Simulation summary

[r2SCAN+rVV10//rev-vdW-DF2] cyclo[CCH2CH2CCHCH2CH2CH](ads) on Ir(211) (remark: the same calculation in rev-vdW-DF2 missed its lab check): E_f (vs. CH4(g), H2(g)) = 6.32 eV
[DD-PBE0] chlorine incorporated in place of oxygen in an amorphous In-Ga-O network (In-to-Ga ratio of 3 to 1), O site with Ga–O = 1.97 Å and In–O = 2.12, 2.19, 2.32 Å before defect formation, EF = E_CBM, chemical potentials from ½Cl2 and ½O2 (remark: a learned potential made the glass; not checked against measurements; one site in one model; includes a lasting rearrangement of the glass): defect formation energy, q = -1 = 3.14 eV
[HSE06] interstitially incorporated N2 molecule in amorphous gallium-zinc oxide (Ga:Zn molar ratio of 1:2), site next to a void, relaxing at q = 0 to an N2 molecule with no N–metal bonds, Fermi level at the CBM, referenced to gas-phase N2 (remark: a learned potential made the glass; not checked against measurements; without dispersion; one site in one model): defect formation energy, q = 0 = 0.24 eV
[optB88-vdW//rev-vdW-DF2] Al(Me-amd) adsorbed on Ru(10-11), Me-amd: N,N'-dimethylacetamidinate (remark: the same calculation in rev-vdW-DF2 missed its lab check): E_form using solid Al and CH4, NH3 and H2 gases as references = 0.60 eV
[HISS] N_O defect in a-In-Ga-Zn-O with a cation ratio of In:Ga:Zn = 5:1:6, O site with original O–Zn bond lengths of 1.91, 1.93, 1.94 and 1.98 Å, EF at the CBM, referenced to ½N2 and ½O2 (remark: a learned potential made the glass; not checked against measurements, and a related check on crystals missed; one site in one model): defect formation energy, q = +1 = 6.91 eV, defect formation energy, q = -1 = 4.01 eV
[HISS] interstitially incorporated N2 molecule in amorphous gallium-zinc oxide (Ga:Zn molar ratio of 1:5), at a site next to a void, relaxing in charge state 0 to molecular N2 with one N not bonded to any metal and the other bonded to Zn at 2.45 Å, Fermi level at the CBM, relative to N2 gas (remark: a learned potential made the glass; not checked against measurements; without dispersion; one site in one model): defect formation energy, q = 0 = 0.46 eV
[optB88-vdW//rev-vdW-DF2] SiFI adsorbed on Si-terminated Mo3Si(110) (remark: the same calculation in rev-vdW-DF2 missed its lab check): E_form using HF, SiH4, HI and H2 gases as references = -3.07 eV
[r2SCAN] interstitial H near the interface of amorphous ZrO2 on amorphous Al2O3, 2.7 Å into the amorphous Al2O3 from interface 1, bonded to 1 O at charge +1, bonded to 1 Al at charge -1, Fermi level at the VBM of amorphous ZrO2, against H2 molecules (remark: one site in one model; not checked against measurements): formation energy (q = +1) = -2.53 eV, formation energy (q = 0) = 2.38 eV, formation energy (q = -1) = 4.21 eV
[r2SCAN] interstitially incorporated O2 molecule in amorphous indium-zinc oxide (In:Zn molar ratio of 1:5), at a site beside a void where it rests at charge -1 as a superoxide ion, with O bonded to Zn at 2.11 Å, Zn at 2.12 Å, and O bonded to Zn at 2.22 Å, Fermi level at the conduction band minimum, against O2 gas (remark: a learned potential made the glass; not checked against measurements, and a related check on crystals missed; without dispersion; one site in one model; in a larger cell the conduction band may take its electrons): defect formation energy, q = -2 = 0.96 eV
[RPBE//rev-vdW-DF2] adsorbed CH3NHCH2C on Ni(111) (remark: the same calculation in rev-vdW-DF2 missed its lab check): energy of formation from CH4(g), NH3(g) and H2(g) = 4.06 eV
[rev-vdW-DF2] cyclo[C(CCH2)CCHCHCH](ads) on NiSi2(111), Si-terminated (remark: this method missed its lab check): E_f (vs. CH4(g), H2(g)) = 8.44 eV
[RPBE//rev-vdW-DF2] SiH2CH3 on the Ni/Si-terminated (111) surface of NiSi (remark: the same calculation in rev-vdW-DF2 missed its lab check): energy of formation from CH4(g), SiH4(g) and H2(g) = -0.15 eV
[HSE06] Cl interstitial in amorphous In-Ga-Zn-O (In:Ga:Zn = 3:1:1), at a site where it rests at charge -1 as a chloride ion, with Cl bonded to In at 2.60 Å, In at 2.76 Å, In at 2.80 Å, In at 2.91 Å, Fermi level at the conduction band minimum, against ½Cl2 (remark: a learned potential made the glass; not checked against measurements; one site in one model): defect formation energy, q = -1 = -0.41 eV
[DD-PBE0] O interstitial in amorphous In-Ga-Zn-O (In:Ga:Zn = 2:3:1), at a site where it rests at charge 0 as a peroxide ion, with O bonded to Ga at 1.93 Å, In at 2.18 Å, In at 2.41 Å, and O bonded to Ga at 2.04 Å, Ga at 2.25 Å, Fermi level at the conduction band minimum, against ½O2 (remark: a learned potential made the glass; not checked against measurements, and a related check on crystals missed; one site in one model): defect formation energy, q = 0 = 1.07 eV, defect formation energy, q = -2 = -2.17 eV
[r2SCAN+rVV10//rev-vdW-DF2] cyclo[CH2CHCHCHCHCH] on Si-terminated tetragonal MoSi2(112) (remark: the same calculation in rev-vdW-DF2 missed its lab check): E_f (vs. CH4(g), H2(g)) = 5.96 eV
[r2SCAN+rVV10//rev-vdW-DF2] adsorbed BN(CH3)2 on Mo(321) (remark: the same calculation in rev-vdW-DF2 missed its lab check): E_form using BH3, NH3, CH4 and H2 gases as references = -1.36 eV
[HISS] O_i defect in amorphous In-Ga oxide, cation ratio In:Ga = 1:2, site of a peroxide dumbbell at defect charge 0, one O lying 1.93 Å from Ga and 2.58 Å from In, its partner 2.09 and 2.22 Å from two In atoms, Fermi level at EC, half of one O2 molecule as reference (remark: a learned potential made the glass; not checked against measurements, and a related check on crystals missed; one site in one model): defect formation energy, q = 0 = 0.69 eV, defect formation energy, q = -2 = -2.21 eV
[r2SCAN+rVV10//rev-vdW-DF2] Ti(NH)Br3 on the N/Ti-terminated (100) surface of TiN (remark: the same calculation in rev-vdW-DF2 missed its lab check): E_form using solid Ti and HBr, NH3 and H2 gases as references = -8.26 eV
[RPBE//rev-vdW-DF2] CH3C(CH2)CH2 adsorbed on Al-terminated RuAl(100) precovered with 1.9 tmm per nm², 1.07 nm² cell, tmm: trimethylenemethane (remark: the same calculation in rev-vdW-DF2 missed its lab check on clean surfaces): E_f (vs. CH4(g), H2(g)) = 3.84 eV, E_ads − E_ads(clean surface), positive if weaker = 0.28 eV
[rev-vdW-DF2] Ta(HN(CH3)2)(N(CH3)2)(NH2) adsorbed on N-terminated ε-TaN(10-11) (remark: this method missed its lab check): E_form using solid Ta and CH4, NH3 and H2 gases as references = -0.11 eV
[HISS] O vacancy in the vicinity of the a-InGaZnO4/a-SiO2 interface, 2-coordinated site (all Si) in a-SiO2, 3.2 Å away from interface 1, EF at the top of the a-InGaZnO4 valence band, μ set by molecular O2 (remark: one site in one model; not checked against measurements): formation energy (q = +1) = 4.11 eV, formation energy (q = 0) = 5.70 eV
[r2SCAN+rVV10//rev-vdW-DF2] Co(CH3NC(CH3)NCH2) on the Co/Si-terminated CoSi(100) surface (remark: the same calculation in rev-vdW-DF2 missed its lab check; the slab's lower magnetic state isn't used): E_form using solid Co and CH4, NH3 and H2 gases as references = 4.62 eV
[r2SCAN] substitutional F at the O site in low-density amorphous InGaZnO4 (ρ = 5.24 g/cm³), site: O, original coordination: 2 Zn (1.99, 2.00 Å) + 2 In (2.05, 2.16 Å), Fermi level: CBM, reference states: ½F2 and ½O2 (remark: a learned potential made the glass; not checked against measurements; one site in one model; in a larger cell the conduction band may take its electrons; the ion has left its site, so it's more like an interstitial near a neutral vacancy): defect formation energy, q = -1 = 0.15 eV
[optB88-vdW//rev-vdW-DF2] adsorbed WH on W(110) (remark: the same calculation in rev-vdW-DF2 missed its lab check): formation energy with respect to solid W and gas-phase H2 = 0.77 eV
[r2SCAN+rVV10//rev-vdW-DF2] Co(CO)(NO) on the Co/Si-terminated (110) surface of CoSi2 (remark: the same calculation in rev-vdW-DF2 missed its lab check): E_f [Co(s)/CH4(g)/H2O(g)/NH3(g)/H2(g) references] = 3.59 eV
[r2SCAN] interstitial C near the interface of SiO2 on the polar faces of 4H-SiC, 0.5 Å into the 4H-SiC from interface 1, the Si face, (0001), of 4H-SiC against SiO2, bonded to 2 C + 1 Si at charge +2, bonded to 1 C + 3 Si at charge -2, Fermi level at the VBM of 4H-SiC, against graphite (remark: one site in one model; its depth differs with its charge; not checked against measurements): formation energy (q = -2) = 9.84 eV
[optB88-vdW//rev-vdW-DF2] CHCHO adsorbed on Rh(211) (remark: the same calculation in rev-vdW-DF2 missed its lab check): energy of formation from CH4(g), H2O(g) and H2(g) = 1.90 eV
[RPBE//rev-vdW-DF2] Co(CO)(NO) adsorbed on Al/Co-terminated CoAl(110) (remark: the same calculation in rev-vdW-DF2 missed its lab check): E_f [Co(s)/CH4(g)/H2O(g)/NH3(g)/H2(g) references] = 3.89 eV
[PBEsol on r2SCAN geometries] Ti2AlC (space group P63/mmc), neutral Al vacancy (remark: not checked against measurements): E_f (bulk Al reference) = 3.01 eV
[rev-vdW-DF2] CHCHCHC on the Al/Ir-terminated (110) surface of IrAl (remark: this method missed its lab check): E_f (vs. CH4(g), H2(g)) = 4.80 eV
[optB88-vdW//rev-vdW-DF2] Ti(cyclo[CCHCHCHCH])(N(CH3)2)3 adsorbed on Si-terminated C54-TiSi2(111) (remark: the same calculation in rev-vdW-DF2 missed its lab check; the surface itself rearranges): E_form using solid Ti and CH4, NH3 and H2 gases as references = 7.99 eV
[rev-vdW-DF2] SiCl2SiCl3 adsorbed on the Si-terminated (112) surface of tetragonal WSi2 (remark: this method missed its lab check; some starts fell apart, so it may be short-lived): energy of formation from HCl(g), SiH4(g) and H2(g) = -5.38 eV